Computed values

1. rubidium niobate [P4mm]: HSEsol net spin moment 0.00 Bohr magnetons per atom
2. CaY2Se2S2 [Pnma]: r2SCAN+rVV10 volume per atom 24.9 Å³ per atom
3. LaNi2Al5 [Immm]: r²SCAN net spin moment 0.00 Bohr magnetons per atom
4. Ce3Te4 [I-43d]: r²SCAN volume per atom 32.4 Å³ per atom
5. (114) ScMg2Zn surface [I4/mmm]: r²SCAN E_surf 1.13 J m⁻²
6. Ba2Cu7(AsO4)6 [P-1]: Boltzmann equation in r2SCAN+U (remark: without scattering by spins) κL,max/κL,min at 300 K from the r²SCAN+U phonon BTE 1.53, r2SCAN+U BTE phonon thermal conductivity κph in the direction of poorest heat conduction at 300 K 1.53 W m⁻¹ K⁻¹, κl,avg (300 K, phonon BTE, r2SCAN+U) 1.95 W m⁻¹ K⁻¹, r2SCAN+U direction-averaged lattice thermal conductivity κL for 50 nm grains at 300 K 1.4 W m⁻¹ K⁻¹
7. Sc5Zr5Ga6 [Amm2], gap: HSE06, wavelength: 248, period: 100, width: 30, height: 150: an index that was given by hand (remark: with an index that was given by hand) ER of the wire-grid polarizer (WGP) at 248 nm 24.9 dB, wire-grid polarizer transmittance at 248 nm 48 %, n (film, λ = 248 nm) 1.60, optical constant k of the film at 248 nm 2.46
8. Os2Be2Al [P4/mbm]: OFR2 net spin moment 0.00 Bohr magnetons per atom
9. Ac3Zn8 [Immm]: r²SCAN volume per atom 23.4 Å³ per atom
10. Sm3Co6Sn5 [Immm]: r²SCAN (remark: 4f moments left out) max. atomic moment 1.91 Bohr magnetons, saturation magnetic polarisation Js 0.00 T, Fermi-level spin polarization magnitude 0.00 %, magnetic energy difference ΔE = E_other − EFM (lowest-energy other order) -42 meV per magnetic atom
11. double perovskite Sr2GdRuO6: r²SCAN bulk modulus 146 GPa
12. BeAl2SiN4 [I-42m]: r²SCAN r2SCAN Boltzmann-transport lattice thermal conductivity κl along the best-conducting direction at 300 K 118.41 W m⁻¹ K⁻¹, lattice thermal conductivity enhancement on isotopic purification at 300 K (r2SCAN) 1.05 %
13. (20-21) D019 yttrium trialuminide surface [P63/mmc]: r²SCAN work function Φ 4.05 eV
14. Sr2Sb2O7 [Imma]: HSE06 theoretical minimum direct band gap 3.67 eV, theoretical SOC-corrected band gap 3.34 eV; vs observed: band gap 3.86 eV
15. Tl2MoF6 [P-3m1]: r2SCAN+U (remark: the magnetic order is undecided) max. atomic moment 1.12 Bohr magnetons, saturation magnetic polarisation Js 0.16 T, magnetic energy difference ΔE = E_other − EFM (lowest-energy other order) 0.0 meV per magnetic atom
16. ZnAlSbSe [R3m]: HSE06+D3 theoretical energy band gap 1.02 eV
17. ThPtGa [P-62m]: r2SCAN with the coupling to phonons r2SCAN Sommerfeld coefficient 3.66 mJ/(mol K²)
18. Ag2HgGeSe3S [Cm], (010) surface: r²SCAN E_surf 0.32 J m⁻²
19. Mg4CdSe5 [Cmc21], temperature: 900, bands: hse06, carriers: electrons, doping: 19: r2SCAN's bands fitted to HSE06's (with spin-orbit coupling) Eg of the adopted band structure in HSE06 with spin-orbit interaction 3.03 eV
20. (001) CuTiVS4 surface [Pmma]: r²SCAN E_surf 0.55 J m⁻²
21. ErBiO3 [R3c]: r2SCANh static εr 19.5
22. NaCaMnO4 [Pnma]: r2SCAN+U E_f -2.22 eV/atom
23. BiGa2Se4 [P4/nnc]: Boltzmann equation in r2SCAN+rVV10 fractional contribution of intermode tunnelling to κph at T = 300 K from the phonon Boltzmann equation in r2SCAN 4.49 %, ratio of maximum to minimum directional lattice thermal conductivity at 300 K from the Boltzmann transport equation with the r2SCAN functional 2.12, lowest directional κL at 300 K (r2SCAN, phonon BTE) 2.22 W m⁻¹ K⁻¹, average phonon linewidth-to-frequency ratio at 300 K from the Boltzmann transport equation with r2SCAN 1.29 %, average lattice thermal conductivity at 300 K from the Boltzmann transport equation with r2SCAN 3.05 W m⁻¹ K⁻¹, average lattice thermal conductivity at 300 K for a grain size of 20 nm (r2SCAN+rVV10) 1.1 W m⁻¹ K⁻¹
24. DyBi2O4Cl [P4/mmm]: r2SCANh (remark: 4f levels left out) theoretical minimum direct band gap 2.82 eV, theoretical SOC-corrected band gap 2.32 eV
25. Y6IrS5 [C2/m]: phonons alone in r2SCAN, at 300 K electronic mean free path ℓ at T = 300 K calculated with r²SCAN 2.5 nm
26. BeZnSi2As4 [I-4]: r²SCAN E_f -0.28 eV/atom
27. Li2Ni3F8 [C2/m], temperature: 300, mass of: Ni, mass: 7.0: Boltzmann equation in r2SCAN, with Ni's mass set to 7 average frequency-normalised phonon broadening at 300 K from Boltzmann transport in r2SCAN with a modified mass for one element 1.74 %, relative coherence contribution to the lattice thermal conductivity at 300 K (BTE, r2SCAN, one element's mass changed) 3.79 %, four-phonon scattering fraction for heat-carrying modes at 300 K from the Boltzmann transport equation with r2SCAN and an altered atomic mass for one element 8.5 %, phonon MFP at 50% κL accumulation at 300 K from the r2SCAN BTE with the atomic mass of one element modified 31.6 nm
28. W3TeO12 [P1]: r2SCAN+U four-phonon contribution to the total scattering rate of heat-carrying phonons at 300 K (BTE, r2SCAN+U) 4.4 %
29. LiLa2FeO6 [R-3]: r²SCAN volume per atom 11.2 Å³ per atom
30. Ag2CuMnO4 [P2/m]: r2SCAN+U max. atomic moment 2.68 Bohr magnetons, saturation magnetic polarisation Js 0.00 T, magnetic energy difference ΔE = E_other − EFM (lowest-energy other order) -43 meV per magnetic atom
31. FeCo4 [I4/m]: phonons alone in PBEsol, with the spins held in order, at 300 K electron mean free path due to electron-phonon scattering at 300 K 43.6 nm, phonon-limited electrical resistivity at 300 K 3.44 uOhm cm
32. KNaSe [Pnma]: an independent-particle absorption spectrum (r2SCAN, shifted to HSE06's gap) photovoltaic efficiency limit for an absorber thickness of 50 nm 1.4 %, theoretical absorption onset offset E_onset − Eg 0.06 eV